When mercury incorporated on the zinc sublattice in Cu₂ZnSnS₄ in Pmn2₁ (1 in 4) is calculated with r2SCAN, the lattice parameter along the a axis is 7.666 Å, the lattice constant b is 6.649 Å, the unit-cell edge length c is 6.342 Å, the mean distance between the dopant and its 4 nearest neighbours is 2.549 Å and the per-atom volume change ΔV/V_0 is 1.901 %.
We ran LDA on gallium incorporated on the germanium sublattice in A15 Cr₃Ge (25% Ga) and found that its average DOS within approximately ±0.4 eV of the Fermi level is 0.715 states/eV per atom.
We ran MACE-MPA-0+D3(BJ) (machine-learned potential) on MgCd₃Te₂Se₂ in Cmm2 and found that its average volume per atom is 31.2 A^3/atom.
When the MgYAuAg(110) surface in F4̄3m (7.3 Å film) is calculated with r2SCAN, the γ_surf is 1.01 J m-2.
When FeSeO₄ in Pmn2₁ is calculated with HSE06 (remark: not the ground state), the average volume per atom is 12.3 A^3/atom.
We ran PBEsol on Hf substituting for V in VPt7Ge2 in I4/mmm (1 in 5) and found that its average DOS within approximately ±0.4 eV of the Fermi level is 0.544 states/eV per atom, its degree of spin polarisation around E_F is 22.31 %, its net spin magnetization integrated over the cell is 4.559 Bohr magnetons and its largest local spin magnetic moment μ_spin is 1.014 Bohr magnetons.
When the CoPt₃Ni₂(010) surface in C2/m (8.0 Å film) is calculated with HSE06, the work function Φ is 4.47 eV.
We ran r2SCAN+rVV10 on a neutral iron vacancy (site 1 of 3) in Fe₅Pt₆Ni in Cmmm (36-atom cell) and found that its average DOS within approximately ±0.4 eV of the Fermi level is 0.612 states/eV per atom, its degree of spin polarisation around E_F is -53.27 %, its net spin magnetization integrated over the cell is 55.54 Bohr magnetons and its largest local spin magnetic moment μ_spin is 3.480 Bohr magnetons.
When the RuNi₂Cu(112̄0) surface in P6̄m2 (3.8 Å film) is calculated with HSE06 (remark: doubtful: it includes the strain energy of another functional's geometry), the γ_surf is 1.61 J m-2.
When a neutral strontium vacancy (next to 4 Au and 8 Ge) in Sr₂AuGe₃ in Fmmm (24-atom cell, from the pure elements) is calculated with r2SCAN+SOC (remark: doubtful: it includes the strain energy of another functional's geometry), the formation energy is 3.39 eV.
We ran r2SCAN+rVV10+SOC on zirconium incorporated on the titanium sublattice in TiNbCo₄Al₂ in P4̄m2 (1 in 4) and found that its average DOS within approximately ±0.4 eV of the Fermi level is 0.760 states/eV per atom.
We ran PBEsol on zinc incorporated on the magnesium sublattice (site 1 of 2) in Mg₃Pt₁₂Ag in P4/mmm (1 in 6) and found that its energy of substitution is 0.99 eV.